Calculated properties

| crystal | space group | case | theory | remark | result |
|---|---|---|---|---|---|
| AlSiO₃ | P3̄1m | (0001) in-plane biaxial strain of +0.5% | DFT (LDA) | - | computed smallest direct gap 5.349 eV |
| Lu₆WO₁₂ | R3̄ | - | hybrid DFT (HSE06) | - | computed smallest direct gap 4.344 eV |
| CrNi₃ | Pmmm | - | MACE-MPA-0 (machine-learned potential) | - | lowest optical phonon at the zone centre (negative if imaginary) 129.3 cm⁻¹ |
| BaLuCuFeO₅ | P4mm | - | PBEsol+SOC | not the ground state | density of states within about 0.2 eV of the Fermi level 0.203 states/eV per atom; largest spin moment on one atom 3.632 μB; largest orbital moment on one atom, in size 0.026 μB |
| Nb₂IrCo | R3̄m | - | DFT (r2SCAN) | - | volume 15.6 Å³/atom |
| PbTi₄O₉ | C2 | at the lattice parameters of PbGe₄O₉ | DFT (r2SCAN) | - | mean distance to the nearest neighbour 1.857 Å; mean distance from the Ti site to its first shell of neighbours 1.855 Å |
| Hf₆NiPt | Pm3̄ | - | r2SCAN+rVV10 | - | density of states within about 0.2 eV of the Fermi level 1.072 states/eV per atom |
| orthorhombic Sb₂Se₃ | Pnma | - | rev-vdW-DF2 | - | hole mass (harmonic mean over directions) 0.438 m_e |
| Al6Si5 | R-3c | +2% uniaxial strain along [0001], other dimensions held | MN12-SX | - | mean electron mass 0.27 m_e |
| C₆H₁₈Cr₂N₁₂ | R3̄ | [11̄00] axis strained uniaxially by -0.8% | hybrid DFT (HSE06) | - | net moment 0.16 μB/atom |
| Ag2GeS2Te | Cmc21 | - | DFT (r2SCAN) | - | hole mass (harmonic mean over directions) 0.231 m_e |
| WPdTe₃Se | P3m1 | - | AM05 | - | density of states within about 0.2 eV of the Fermi level 0.431 states/eV per atom |
| Mo₂IrAg₂Pt₃ | Pmm2 | [001] axis strained uniaxially by -2% | MS0 | - | computed band gap 0.00 eV |
| Nb₂AlN | P6₃/mmc | - | DFT (r2SCAN) | - | density of states within about 0.2 eV of the Fermi level 0.264 states/eV per atom |
| PdPtB | Cm | - | hybrid DFT (HSE06) | - | density of states within about 0.4 eV of the Fermi level 0.204 states/eV per atom |
| Pt₂PdTeSe₅ | Cm | - | WC | - | volume 20.5 Å³/atom |